formula & space group & case & functional & remark & segregation energy in a hexagonally stacked layer 0.0 Å from the fault centre [eV] & E$_{site}$ at d = 2.4 Å from the fault center (cubic layer) [eV] & E$_{site}$ at d = 4.8 Å from the fault center (cubic layer) [eV] \\
\hline
Au & Fm$\bar{3}$m & Al_Au at the (111) CTB, with respect to the same site in the bulk & r2SCAN (VASP) & not checked against measurements & -0.016 & -0.008 & -0.004 \\